compound & space group & system & theory & result \\
\hline
Ca2Zn3CdSe4Te2 & P1 & - & DD-RSH-CAM+SOC & calculated lowest direct band-gap energy E_dir 2.275 eV \\
Zn2LaPtGa & No. 107 & - & r2SCAN & mean density of states in a window of roughly ±0.2 eV centred on EF 0.588 states/eV per atom; orientationally averaged unscreened plasma frequency 5.160 eV; free-carrier plasma energy in the ab plane 5.224 eV; free-carrier plasma energy in the c direction 5.029 eV; direction-averaged resistivity scaling figure of merit (ρ0λ) 11.57 10⁻¹⁶ Ω m²; in-plane ρ0 × λ (⊥ c) 10.77 10⁻¹⁶ Ω m² \\
Ag2Cu2InSn & I4mm & on the lattice of Pd2Cu2InSn & r2SCAN & mean density of states in a window of roughly ±0.2 eV centred on EF 0.282 states/eV per atom \\
WCo2 & No. 63 & - & PBEsol & lowest Γ-point phonon frequency excluding acoustic modes (imaginary reported as negative) 113.2 cm⁻¹ \\